Calculated properties

diamond-cubic Ge (Fd-3m), S on Ge's site next to a vacancy of Ge, at the measured lattice, charge -1, spin 1/2, about Cs symmetry, nucleus: Ge with 4 Ge at 2.46 to 2.53 Å, 2.53 Å from the atom with the most spin, mean of 2 alike by hybrid DFT (HSE06) (remark: probably depends on the cell's size; sensitive to the k-mesh; the isotropic part lacks core polarization) → isotropic component of the germanium-73 hyperfine tensor -28.7 MHz, ⁷³Ge dipolar hyperfine constant T (A∥ = a_iso + 2T) -3.54 MHz
alpha-quartz germanium oxide, N_O-N_O pair, charge +1, spin 1/2, about C1 symmetry, nucleus: Ge with 3 O at 1.71 to 1.74 Å and 1 N at 1.92 Å, 2.72 Å from the atom with the most spin by DD-PBE0 on HSE06 geometries (remark: the isotropic part lacks core polarization) → isotropic component of the germanium-73 hyperfine tensor 7.93 MHz, ⁷³Ge dipolar hyperfine constant T (A∥ = a_iso + 2T) 0.42 MHz